Compound, Symmetry, Case, Method, Remark, Result
isolated La⁰–Re⁰ atom pair, -, "lowest-energy state found, with respect to the isolated atoms", scalar-relativistic ωB97M-V, not checked against measurements, interaction energy (0.4 Å apart) 8846.7 eV; interaction energy (0.45 Å apart) 6136.7 eV; interaction energy (0.5 Å apart) 4409.0 eV; interaction energy (0.6 Å apart) 2422.4 eV; interaction energy (0.7 Å apart) 1386.1 eV; interaction energy (0.8 Å apart) 821.2 eV
(V_O + Cl) near the interface of monolayer WS₂ with an overlying amorphous HfO₂ film, -, "depth in a-HfO₂ = 1.1 Å, relative to interface 1", r2SCAN+rVV10, one site in one model; the defect moves or rebonds away from this site; a lower structure may be missing; not checked against measurements, binding energy (positive if bound) relative to a free Cl atom (Fermi level at the VBM of monolayer WS2) 1.92 eV; binding energy (positive if bound) relative to a free Cl atom (Fermi level at mid-gap of monolayer WS2) 2.77 eV; binding energy (positive if bound) relative to a free Cl atom (Fermi level at the CBM of monolayer WS2) 3.63 eV
"F-covered monoclinic HfO₂(1̄11), 18.3 F atoms/nm²", -, "reaction Hf* + 4 F* + Hacnac(g) → Hf vacancy + HfF3(acnac)(g) + HF(g) (acnac = 4-iminopent-2-en-2-olate) at a top Hf atom (originally bonded to 6 F; already out on the surface, 6.3 Å from its lattice site), for a reconstructed variant of the surface, lateral cell area 1.31 nm²", RPBE//r2SCAN+rVV10, "r2SCAN+rVV10 missed its lab check on which materials etch; the surface has many rebuilt forms, and lower ones may exist; the surface is metastable, as it has a lower form", overall reaction energy per atom removed 1.01 eV
NbOI₂-type phase of monolayer NbOI₂, -, "biaxially strained by -1%, initialized in a polar state and then relaxed", PBEsol with spin-orbit coupling, not checked against measurements; it has no polar well, valence band maximum relative to the vacuum above (at Γ) -5.124 eV; conduction band minimum relative to the vacuum above (at Γ) -4.535 eV
amorphous oxide of Ga and Zn in the atomic ratio 1:2, -, "Zn atom (bonded to 4 O; 3.29 Å from the defect) at an O vacancy holding one H (charge +1; as H on metal; the missing O was bonded to 2 Ga and 1 Zn; nearest metals Zn at 1.9 Å, Ga at 2.0 Å, Ga at 2.4 Å, Zn at 3.2 Å and Ga at 3.3 Å)", DFT (r2SCAN), such values missed their lab check; a learned potential made the glass, quadrupole coupling C_Q of ⁶⁷Zn 20.9 MHz; field-gradient asymmetry η 0.43
elementary step C₂H₄* → CH₂CH* + H* at the Si/Ti-terminated (0001) surface of Ti₅Si₃, -, -, rev-vdW-DF2, this method missed its lab check; the program warned about an electronic state, activation barrier from the adsorbed reactant 0.73 eV; energy of the transition state relative to the gas-phase reactant -1.22 eV
amorphous oxide of In and Ga in the atomic ratio 2:1, -, "In atom (bonded to 6 O at 2.08 to 2.45 Å), undefected host, quenched structure no. 7", HSE06 on r2SCAN geometries, "such values missed their lab check, which had only other elements; a learned potential made the glass", quadrupole coupling C_Q of ¹¹⁵In 181 MHz
rutile tin(IV) oxide, P4₂/mnm, "Cu on the Sn site (CuSn), 1 × 10^20 defects per cm^3, each with charge -1 and 2 unpaired electrons, no scattering by free carriers, mean over crystal directions", r2SCAN + T-matrix and Boltzmann transport, this method missed its lab check on dopants that give free carriers; the defect's scattering is probably a little low; leaves out scattering by the defect's spin or reorientation, lattice thermal conductivity at 200 K 63.0 W/(m K); lattice thermal conductivity at 400 K 29.5 W/(m K); lattice thermal conductivity at 600 K 19.3 W/(m K)
amorphous oxide of In and Zn in the atomic ratio 1:5, -, "O atom (bonded to 4 Zn; 2.93 Å from the defect) at an O vacancy holding two H (charge 0; as two H on metals; the missing O was bonded to 4 Zn; nearest metals Zn at 1.9 Å, Zn at 1.9 Å, Zn at 2.3 Å, Zn at 2.4 Å and Zn at 3.1 Å)", HSE06 on r2SCAN geometries, such values missed their lab check; a learned potential made the glass, quadrupole coupling C_Q of ¹⁷O 2.08 MHz
reaction Hf(CH3O)(MeCp)2(CH3)* + H* → Hf(CH3O)(MeCp)2* + CH4* on Si-terminated HfSi(210) (axes b < c < a), -, -, r2SCAN+rVV10//rev-vdW-DF2, this method puts whole depositions too far uphill, reaction energy (each species adsorbed separately) -0.87 eV
"In-Ga-Zn oxide (amorphous, 1:3:2 metal atomic ratio)", -, "O atom (bonded to 1 Ga and 2 Zn; to 1 Ga and 3 Zn without the defect; 2.96 Å from the defect) at an O vacancy holding one H (charge +1; as H on metal; the missing O was bonded to 1 Ga and 3 Zn; nearest metals Zn at 1.9 Å, Zn at 1.9 Å, Ga at 2.4 Å, Zn at 3.0 Å and Ga at 3.4 Å)", DFT (r2SCAN), "not checked against measurements; a learned potential made the glass; without the cell's charged background, about 0.2 eV higher per unit of positive charge; with the core hole its sign may differ", initial-state O 1s binding-energy shift (relative to its element's mean in the defect-free film) -0.21 eV; initial-state O 1s binding-energy shift (relative to the same atom without the defect) -0.46 eV
monoclinic gallium sesquioxide, -, "Ca on the Ga site neighboring the O vacancy (CaGa–VO), charge +3, spin 1, on the Ga site with 4 O at a mean 1.84 Å and the O site with 3 Ga at a mean 1.91 Å, about C1 symmetry, nucleus: O with 2 Ga at 1.91 to 2.07 Å and 1 Ca at 2.37 Å, with the most spin, mean of 2 alike", hybrid DFT (HSE06), -, principal ¹⁷O hyperfine value (smallest in size) 33.8 MHz; principal ¹⁷O hyperfine value (middle in size) 34.7 MHz; principal ¹⁷O hyperfine value (largest in size) -155 MHz; core-polarization part of the isotropic ¹⁷O hyperfine coupling 54.0 MHz
reaction HCOOH* + Cl* → HCOO* + HCl* on Ru(0001) precovered with 5.9 Cl per nm², -, surface cell area 1.02 nm², harmonic transition-state theory on RPBE//rev-vdW-DF2, the saddle is mainly another motion than the bond's breaking, "log10 of the forward rate constant in s⁻¹ (200 °C, per site at unit coverages) 2.0; log10 of the forward rate constant in s⁻¹ (300 °C, per site at unit coverages) 3.8; log10 of the forward rate constant in s⁻¹ (400 °C, per site at unit coverages) 5.0; log10 of the backward rate constant in s⁻¹ (300 °C, per site at unit coverages) 7.2"
hydroxylated hexagonal La₂O₃(0001) (10.0 OH/nm²), -, "surface O atom (bonded to H and 3 La; donating an H bond to O; 0.8 Å below the adsorbate-free surface's top heavy atom) beside reacted HCOOH (split into CHO2 (on La) and H (on O)), θ = 0.83 nm⁻²", HSE06 ΔSCF on r2SCAN+rVV10 geometries, "its lab check passed, but had no case like this; one of several forms of this termination; the surface is metastable, as it has a lower form; other products may be lower; a little less sure, as it converged slowly", "core-level O 1s binding energy (from the vacuum level of the adsorbate-free surface, calibrated to one measured line) 533.80 eV"
"Mo at the Ir/α-Al₂O₃ coincidence phase boundary, (111) plane of Ir against the Al-terminated (0001) plane of α-Al₂O₃", -, "most stable site, solute coverage 1 atom per 0.77 nm², 3:1 coincidence cell, 30° rotation, Al₂O₃ strained -1.1% and -1.1%", DFT (r2SCAN), "an idealized interface, with no sites tried inside the Al2O3", shortest Mo-Ir distance from the solute 2.65 Å; Bader charge of the Mo solute 1.27 e; Voronoi volume of the Mo solute 13.8 Å³
Si–N bond cleavage by OH⁻ at SiF₂-NH in the SiF₂NH(SiH₂NH) ring (silicon nitride cluster model) in aqueous solution, -, "3 added explicit waters, c(etchant) = 1 mol/L, along the associative path", ωB97M-V/C-PCM//B3LYP-D4, this method missed its lab check; ωB97M-V's Si-N barriers are far below those from measured etch rates, "Gibbs energy barrier at 25 °C (largest rise from the reactants or any minimum reached first) 37.9 kJ/mol; log10 of the Eyring rate per bond in s⁻¹ (25 °C, 1 mol/L of etchant) 6.2"
carborundum, F4̄3m, "knocked-on carbon atom, struck atom bonded to 4 Si, 184 atoms per cell, 0 K, momentum transfer along [-0.2 -1 -0.57], 29° off the direction to a bonded atom, Si lying 1.6 Å downrange at a lateral offset of 0.9 Å", r2SCAN molecular dynamics, "not checked against measurements; the damage lies in a narrow window, as a stronger kick left none", "threshold displacement energy (for any lasting damage) 34.2 eV; threshold displacement energy (for a Frenkel pair, not necessarily of the struck atom) 77.5 eV"
β-Si3N4, P63/m, "Tc on Si's site, net spin 0 μB at charge -1 and 1 μB at charge -2", DD-r2SCAN, a lower electronic state was found; such values missed their lab check, vertical emission energy if radiative (electron capture at charge -1) 0.91 eV; vertical photoionization energy (electron release from charge -2) 2.67 eV; vertical emission energy if radiative (hole capture at charge -2) 4.28 eV; vertical photoionization energy (hole release from charge -1) 6.04 eV
vanadium aluminium carbide, P6₃/mmc, B bound to the Al vacancy, r2SCAN+rVV10 on rescaled r2SCAN geometries, not checked against measurements, log10 of the vacancies per host atom needed to trap half of the B (100 °C) -38.8; log10 of the vacancies per host atom needed to trap half of the B (400 °C) -22.3; log10 of the vacancies per host atom needed to trap half of the B (800 °C) -14.6
initially adsorbate-free Al(110) slab with F added at an areal density of 8.9 nm⁻², -, "recoil ejection of AlF from the surface, kick along the outward normal to the group AlF as a whole with ligands that it shared with its neighbours, which has 7 Al-Al and 1 F-Al bonds to the surface and whose Al lies 4.31 Å below the highest atom, 0.90 nm² cell at 0 K", r2SCAN molecular dynamics, "this method missed its lab check on differences between elements' cohesive energies; it probably has to squeeze past another atom; a weaker kick sends it skimming sideways, and might free it in the end; the threshold for a recoil of one of its atoms alone could be quite different", threshold recoil energy 5.88 eV; ratio of the threshold recoil energy to the frozen-atom removal energy 1.29
zirconium boride, P6/mmm, Ge on the Zr site (GeZr), PBEsol on r2SCAN geometries, not checked against measurements; may not be converged with the cell's size, solution energy (against bulk Ge and bulk Zr) 6.19 eV
"bare Si0.5Ge0.5(100), with buckled dimers (p(2×2))", -, "C atom (in C2H5; bonded to 2 H and C, and to Si of the surface) of reacted ZnEt2 (split into C2H5Zn (on Ge) and C2H5 (on Si)), coverage 0.82 per nm²", r2SCAN ΔSCF on r2SCAN+rVV10 geometries, "its lab check passed, but had no case like this; one random arrangement of the alloy; other products may be lower", "core-level C 1s binding energy (from the vacuum level of the adsorbate-free surface, calibrated to one measured line) 288.86 eV"
In₂O₃ in the amorphous phase, -, "O atom (bonded to 4 In; 2.97 Å from the defect) at interstitial H (charge -1; as a hydroxyl; nearest metals In at 2.5 Å, In at 2.6 Å, In at 2.7 Å, In at 2.9 Å and In at 3.0 Å)", DFT (r2SCAN), "not checked against measurements; a learned potential made the glass; it may ionize in a larger cell; metals trap two of the electrons, and in HSE06 such forms are almost never as stable as charge +1; without the cell's charged background, about 0.2 eV higher per unit of positive charge; with the core hole its sign may differ", initial-state O 1s binding-energy shift (relative to its element's mean in the defect-free film) 0.13 eV; initial-state O 1s binding-energy shift (relative to the same atom without the defect) -0.11 eV
c-boron monoarsenide, -, "Ni on the B site (NiB), total spin moment of 2 μB in the -1 charge state and 1 μB in the -2 charge state", hybrid DFT (HSE06), "the carrier changes its orbital on the way; from an extrapolated curve; such barriers missed their lab check, and real ones can be far lower", classical capture barrier from the configuration-coordinate curves (electron capture at charge -1) 0.01 eV